- CHC(C)OH adsorbed on Ir(100): rev-vdW-DF2 net Bader charge on the adsorbate -0.37 e, work function change on adsorption (one adsorbate per 1.19 nm²) -0.69 eV, highest harmonic wavenumber of the adsorbate 3576 cm-1
- atomic H adsorbed on Si-terminated MnP-type RhSi(011) (axes b < a < c) precovered with 4.4 CH2CHCH2 per nm², simulation cell of 1.58 nm² in the surface plane: rev-vdW-DF2 net Bader charge on the adsorbate -0.10 e, work function change on adsorption -0.01 eV, highest harmonic wavenumber of the adsorbate 1917 cm-1
- HNMe2 adsorbed on hydroxylated monoclinic ZrO2(-111), with 2.3 terminal OH, 2.3 bridging OH and 2.3 H2O per nm², coverage 0.75 per nm², intact: r2SCAN+rVV10 net Bader charge on the adsorbate 0.07 e, vacuum level shift on adsorption -0.47 eV
- CHOH on (CH3)3CN/Mo(110) at a precoverage of 2.9 (CH3)3CN/nm², simulation cell of 1.75 nm² in the surface plane: rev-vdW-DF2 net Bader charge on the adsorbate -0.80 e, work function change on adsorption -0.02 eV, highest harmonic wavenumber of the adsorbate 3518 cm-1
- atomically adsorbed hydrogen on I-covered Al3Ta(110) (Al-terminated, initial I coverage 5.7 per nm²), simulation cell of 1.4 nm² in the surface plane: rev-vdW-DF2 net Bader charge on the adsorbate -0.59 e, work function change on adsorption 0.05 eV, highest harmonic wavenumber of the adsorbate 1642 cm-1
- BMe3 adsorbed on bare monoclinic HfO2(-111), undissociated, 0.76 molecules/nm²: r2SCAN+rVV10 net Bader charge on the adsorbate 0.02 e, vacuum level shift on adsorption -0.17 eV
- MoO2Br2 adsorbed on the CH3-precovered Si-terminated Mo3Si(110) surface (7.4 CH3/nm²), simulation cell of 1.35 nm² in the surface plane: rev-vdW-DF2 (remark: the surface itself rearranges; the layer rearranges into a higher form than its reference, and a lower one may exist; the layer has a lower arrangement that the search missed) net Bader charge on the adsorbate -2.63 e, work function change on adsorption 0.21 eV, highest harmonic wavenumber of the adsorbate 744 cm-1
- IrF6/IrAl(110) adsorption system (Al/Ir-terminated, precovered with 15.6 Ir atoms nm⁻²), simulation cell of 1.02 nm² in the surface plane: rev-vdW-DF2 net Bader charge on the adsorbate -1.07 e, work function change on adsorption 1.70 eV, highest harmonic wavenumber of the adsorbate 647 cm-1
- HCOOH adsorbed on Ru(10-15) precovered with 2.4 Me-amd per nm², 1.69 nm² cell, Me-amd: N,N'-dimethylacetamidinate: rev-vdW-DF2 net Bader charge on the adsorbate -0.13 e, work function change on adsorption -0.19 eV, highest harmonic wavenumber of the adsorbate 2964 cm-1
- CO on GaAs(110) with OH on all top Ga sites and H on all top As sites, one per site, undissociated, 0.74 molecules/nm²: r2SCAN+rVV10 (remark: the surface is metastable, as it has a lower form; at best metastable, as a reacted form is lower in r2SCAN+rVV10) net Bader charge on the adsorbate 0.00 e, vacuum level shift on adsorption -0.04 eV
- adsorbed Ta(CH3O)4(NH3) species on the N-terminated (10-11) facet of ε-phase TaN: rev-vdW-DF2 net Bader charge on the adsorbate -0.28 e, work function change on adsorption (one adsorbate per 1.96 nm²) -0.86 eV, highest harmonic wavenumber of the adsorbate 3423 cm-1
- SiI2CH2CHCH2 adsorbate on the Co/Si-terminated CoSi2(110) facet: rev-vdW-DF2 (remark: some starts fell apart, so it may be short-lived) net Bader charge on the adsorbate -1.10 e, work function change on adsorption (one adsorbate per 1.21 nm²) -0.21 eV, highest harmonic wavenumber of the adsorbate 2973 cm-1
- WF6 on clean RuO2(110), undissociated, 0.85 molecules/nm²: r2SCAN+rVV10 (remark: partly dissociated, with a bond stretched by over 18%; the slab's magnetism is unchecked; the slab's magnetism is probably much exaggerated) net Bader charge on the adsorbate -0.23 e, work function change on adsorption 1.16 eV, magnitude of the adsorbate's Hirshfeld spin moment 0.03 μB
- Si3H8 on Co/Si-terminated CoSi(100) with preadsorbed acac (2.6 nm⁻²), 1.56 nm² cell, acac: acetylacetonate: rev-vdW-DF2 (remark: an adsorbate has partly split; it may split as it lands) net Bader charge on the adsorbate -0.17 e, work function change on adsorption -0.45 eV, highest harmonic wavenumber of the adsorbate 2153 cm-1
- SiMe4 adsorbed on bare In0.5Ga0.5As(110), undissociated, 0.69 molecules/nm²: r2SCAN+rVV10 (remark: the alloy is an ordered stand-in) net Bader charge on the adsorbate -0.02 e, vacuum level shift on adsorption -0.30 eV
- cyclo[C(CHCH2)CHCHCHCH] adsorbed on Ni-terminated δ-Ni2Si(100) (axes b < a < c) precovered with 15.3 Si per nm², simulation cell of 1.05 nm² in the surface plane: rev-vdW-DF2 net Bader charge on the adsorbate -1.69 e, work function change on adsorption -0.30 eV, highest harmonic wavenumber of the adsorbate 3130 cm-1
- Al(CH3)2/RhAl(110) adsorption system (Al/Rh-terminated, precovered with 15.8 Rh atoms nm⁻²), simulation cell of 1.01 nm² in the surface plane: rev-vdW-DF2 (remark: an adsorbed state may be short-lived) net Bader charge on the adsorbate 1.01 e, work function change on adsorption -0.51 eV, highest harmonic wavenumber of the adsorbate 3026 cm-1
- N adatom on a bare Nb(110) slab, θ = 0.81 nm⁻²: r2SCAN+rVV10 net Bader charge on the adsorbate -1.65 e, work function change on adsorption -0.04 eV, magnitude of the adsorbate's Hirshfeld spin moment 0.00 μB
- SiHCl3/Si-terminated NbSi2(10-12) with an I precoverage of 5.2 nm⁻², simulation cell of 1.53 nm² in the surface plane: rev-vdW-DF2 (remark: the surface itself rearranges) net Bader charge on the adsorbate -0.05 e, work function change on adsorption 0.08 eV, highest harmonic wavenumber of the adsorbate 2213 cm-1
- SiH2I on I-precovered (5.1 I/nm²) Ru/Si-terminated CsCl-type RuSi(110), simulation cell of 0.97 nm² in the surface plane: rev-vdW-DF2 net Bader charge on the adsorbate 0.17 e, work function change on adsorption 0.03 eV, highest harmonic wavenumber of the adsorbate 2105 cm-1
- hexafluoroacetylacetone (enol) adsorbed on GaN(0001), with OH on three in four of the top Ga atoms and H2O on the rest, undissociated, 0.95 molecules/nm²: r2SCAN+rVV10 (remark: the slab has an unscreened polarization field; the surface is metastable, as it has a lower form; at best metastable, as a reacted form is lower in r2SCAN+rVV10) net Bader charge on the adsorbate -0.09 e, vacuum level shift on adsorption 0.55 eV
- atomic N adsorbed on Rh(111) precovered with 6.0 Cl per nm², 1.01 nm² cell: rev-vdW-DF2 net Bader charge on the adsorbate -0.64 e, work function change on adsorption 0.17 eV, highest harmonic wavenumber of the adsorbate 548 cm-1
- CF2CCHC(CF2)O adsorbed on Al/Cu-terminated θ-CuAl2(101): rev-vdW-DF2 net Bader charge on the adsorbate -2.35 e, work function change on adsorption (one adsorbate per 1.88 nm²) 0.19 eV, highest harmonic wavenumber of the adsorbate 3095 cm-1
- HCl adsorbed on an IrSi(011) slab (axes b < a < c), Si-terminated and precovered with 8.9 Cl per nm², simulation cell of 1.57 nm² in the surface plane: rev-vdW-DF2 net Bader charge on the adsorbate -0.01 e, work function change on adsorption 0.23 eV, highest harmonic wavenumber of the adsorbate 2761 cm-1